Calculated properties

MACE-MPA-0 (machine-learned potential) gives Fe10CoPd (C2/m) a transverse speed of sound in a polycrystal of 3.248 km/s and an elastic Debye temperature of 469.5 K.
OFR2 predicts that AgSi2Bi2As (Cc) has a density of states within about 0.4 eV of the Fermi level of 0.254 states/eV per atom.
r2SCAN+rVV10 predicts that Ge_V in B2 VRu (Pm-3m) (25% Ge) has a spin polarisation near the Fermi level of 71.11 %, a net spin moment of the cell of 2.683 μB and a largest spin moment on one atom of 1.061 μB.
HSEsol predicts that the (0001) surface of Ti2VMo2 (R-3m) (4.5 Å film) has a work function of 3.52 eV.
DFT-r2SCAN gives tetragonal Zr₃GeO₈ (I-42m) a calculated widest gap near the Fermi level of 4.602 eV and a calculated gap between filled and empty levels of 4.602 eV.
DFT-r2SCAN gives Fe substituting for Cu (site 2 of 5) in Y2Cu7Al (P-4m2) (1 in 28) a substitution energy of 0.69 eV.
optB88-vdW predicts that Si_Ga (next to 1 As and 3 P) in monoclinic In₄Ga₂P₃As₃ (Pm) (1 in 4) (remark: doubtful: it includes the strain energy of another functional's geometry) has a substitution energy of 1.15 eV.
DFT-r2SCAN gives Sb_Se (next to 3 Mg and 1 Zn) in orthorhombic Mg₂CdZn₂Se₅ (Imm2) (10% Sb) a mean distance from the doped site to its 4 nearest neighbours of 2.735 Å and a change in volume per atom of 2.645 %.
DFT-r2SCAN predicts that monazite-type CaSeO4 (P21/c) has an energy of formation of -1.81 eV per atom. When CaSeO4 (phase not stated) is measured, the formation enthalpy is -265.25 kcal/mol (298 K).
r2SCAN+D4 gives monoclinic Sr₅N₂Se₂ (C2/m) an energy of formation of -1.39 eV per atom.
DFT-r2SCAN gives Mg4Pd3 (R-3) a lattice constant a of 11.95 Å and a lattice constant c of 5.551 Å.
DFT (LDA) predicts that Au_Sb (next to 6 Se) in rhombohedral Sb₂Se₂Te (R3m) (1 in 14) (remark: doubtful: it includes the strain energy of another functional's geometry) has a substitution energy of 1.39 eV.
DFT-r2SCAN gives orthorhombic HgZn₃STe₃(0 1 0) surface (Amm2) (12.7 Å film) a calculated smallest direct gap of 0.538 eV.
DFT-HSE06 predicts that InGaTe3 (P21/c) has a lattice constant a of 7.494 Å, a lattice constant b of 8.258 Å, a lattice constant c of 13.44 Å, a density of 5.387 g/cm³, a mean distance to the nearest neighbour of 2.659 Å and a β of the conventional cell of 122.7 °.
DFT-r2SCAN predicts that a neutral B interstitial in LiNiH3 (Pm-3m) (40-atom cell) has a largest shift of a host atom of 1.211 Å.
DFT-HSE06 predicts that neutral Sb_Sn in tetragonal Sc₅Sn₂Sb (I4/mcm) (32-atom cell, from the pure elements) (remark: doubtful: it includes the strain energy of another functional's geometry) has a defect formation energy of -0.53 eV.
PBEsol+D3(BJ) predicts that a neutral Ga-on-Cu antisite in CuGaSi2O6 (R3) (40-atom cell, from the pure elements) (remark: doubtful: it includes the strain energy of another functional's geometry) has a defect formation energy of 1.30 eV.
DFT-HSE06 predicts that Ta substituting for Sc in ScPdIn5 (P4/mmm) (1 in 4) has a substitution energy of 3.01 eV.
DFT-r2SCAN predicts that triclinic RuAs₃(0 0 1) surface (P-1) (11.6 Å film) has a surface energy of 1.27 J/m².
SCAN gives neutral Al_Cr in orthorhombic CrAl (Imma) (36-atom cell, Al-rich) (remark: doubtful: it includes the strain energy of another functional's geometry) a defect formation energy of -0.65 eV.
DFT (LDA) gives Te_Se in a sheet of CoSe (1 in 18) (remark: doubtful: it includes the strain energy of another functional's geometry) a substitution energy of 0.58 eV.
BEEF-vdW gives a neutral Zr-on-Fe antisite in FeZrAs2 (P4/nmm) (32-atom cell) a density of states within about 0.4 eV of the Fermi level of 0.656 states/eV per atom.
DFT (LDA) gives As_P (site 1 of 6) in monoclinic InAlP₂ (Cm) (1 in 18) (remark: doubtful: it includes the strain energy of another functional's geometry) a substitution energy of 0.17 eV.
DFT-r2SCAN gives tetragonal MoCr₃Rh₄(1 0 0) surface (I4/mmm) (7.5 Å film) (remark: not the ground state; doubtful: it includes the strain energy of another functional's geometry) a surface energy of 2.41 J/m².